Calculated properties

| crystal | space group | system | functional | frequency at 50% cumulative lattice thermal conductivity for 100 nm grains [cm-1] | frequency at 90% cumulative lattice thermal conductivity for 100 nm grains [cm-1] |
|---|---|---|---|---|---|
| Ba3ZnTiWO9 | P63mc, No. 186 | temperature: 300 K | r²SCAN | 60 | 245 |
| NaAuO2 | Cmcm | at 300 K | r²SCAN | 85 | 247 |
| AgMgP2O7 | C2, No. 5 | temperature: 300 K | r²SCAN | 94 | 292 |
| Sc2TiO5 | Cmcm | at 600 K | r²SCAN | 107 | 367 |